DFT results

[r²SCAN] MgPtCuAl (F-43m): NN Cu–Al separation = 2.65 Å, NN Mg–Pt separation = 2.65 Å, NN Pt–Al separation = 2.65 Å